(010)-oriented CdHgSeTe surface (Pmc2_1, no. 26), 7.7 Å film by BEEF-vdW -> ionization potential 5.26 eV
In5N2As2Sb (Cm), (010) surface, 6.0 Å film by DFT (PBEsol) -> ionization potential 4.97 eV
(010)-oriented MgCN2 surface (Pnma, no. 62), 4.9 Å film by DFT-LDA -> ionization potential 5.38 eV
(010)-oriented CaLa2ZrO6 surface (P2_1/c, no. 14), 9.0 Å film by SG4 -> ionization potential 5.13 eV
(100)-oriented Cs2AsF5 surface (I4mm, no. 107), 6.6 Å film by HSE06 hybrid DFT -> ionization potential 7.08 eV
MgCd2SSe2 (Cmc21), (010) surface, 3.6 Å film by r2SCAN meta-GGA -> ionization potential 6.09 eV
(100)-oriented MgCd2S3 surface (Cmc2_1, no. 36), 6.1 Å film by r²SCAN+D3(BJ) -> ionization potential 6.49 eV
(11-20)-oriented MgPb3S2Se2 surface (R3m, no. 160), 4.1 Å film by r2SCAN meta-GGA -> ionization potential 5.32 eV
CdHg2Zn2Se5 (I-4m2), (100) surface, 8.3 Å film by DFT (PBEsol) -> ionization potential 5.40 eV
Mo2SSeTe2, sheet by r2SCAN meta-GGA (remark: doubtful) -> ionization potential 5.35 eV
Tl4ZrSe4 (C2/m, no. 12), sheet, 2 layers by HSE06 hybrid DFT -> ionization potential 4.73 eV
(010)-oriented Ag2SiTe3 surface (P2_1/c, no. 14), 7.3 Å film by HSE06 hybrid DFT -> ionization potential 5.42 eV
Pb3CdSSe3 (Imm2, no. 44), sheet, 1 layer by HSE06 hybrid DFT (remark: doubtful) -> ionization potential 4.88 eV
(11-20)-oriented La2Ni2AsP surface (P-6m2, no. 187), 8.1 Å film by GAM -> ionization potential 3.14 eV
(11-20)-oriented KGdTe2 surface (R-3m, no. 166), 8.9 Å film by r2SCAN meta-GGA -> ionization potential 4.72 eV
(100)-oriented t-HfO2 surface, 3.6 Å film by PBE0@PBE (remark: doubtful: the cells may differ in a second way, such as a distortion that only some of them made, so their differences needn't come from the stated change) -> ionization potential 7.69 eV
AgMnO2 (C2/m), (100) surface, 10.7 Å film by TM (remark: not the ground state) -> ionization potential 4.68 eV
PbS (P63/mmc), (11-20) surface, 4.1 Å film by HSEsol -> ionization potential 5.28 eV [experiment: PbS (Fm-3m): ionisation energy = 5 eV (photoemission threshold)]
(100)-oriented Zn2NBr surface (Pna2_1, no. 33), 9.3 Å film by HSE06 hybrid DFT -> ionization potential 6.32 eV
(100)-oriented Ag2CdSiS4 surface (I-42m, no. 121), 11.0 Å film by SCAN+rVV10 -> ionization potential 6.37 eV
NiC4N2H8O4 (C2/m, no. 12), sheet, 1 layer by rVV10 -> ionization potential 5.08 eV
(100)-oriented Cs3Ag2Cl3Br2 surface (I4/mmm, no. 139), 5.1 Å film by HSE06 hybrid DFT -> ionization potential 6.23 eV
(101)-oriented Hg2SiTe4 surface (I-42m, no. 121), 11.1 Å film by HISS -> ionization potential 5.92 eV
(001)-oriented K2TeBr4I2 surface (C2/m, no. 12), 12.9 Å film by DFT (PBEsol) -> ionization potential 5.91 eV
MgSn3O4, sheet by HSEsol (remark: doubtful) -> ionization potential 3.76 eV
(100)-oriented Cd4ZnTe5 surface (I-4, no. 82), 20.2 Å film by DFT (PBEsol) -> ionization potential 5.16 eV
Li2PbO3, (010) film, about 14 Å thick, with Cr for the outermost Pb by DFT (PBEsol) -> ionization potential 6.35 eV
(10-11)-oriented SrAg2Te2 surface (P-3m1, no. 164), 3.5 Å film by N12 -> ionization potential 3.97 eV
(001)-oriented AgNO3 surface (P2_12_12, no. 18), 15.3 Å film by HSEsol -> ionization potential 7.71 eV
(100)-oriented CaMnOS surface (Cmc2_1, no. 36), 9.4 Å film by HSE06 hybrid DFT (remark: not the ground state) -> ionization potential 4.71 eV
CsAgCl2 (P4/nmm), (001) surface, 9.7 Å film by r²SCAN+D4 -> ionization potential 5.33 eV
(010)-oriented LaY3S6 surface (P2_1/m, no. 11), 7.9 Å film by SG4 -> ionization potential 5.46 eV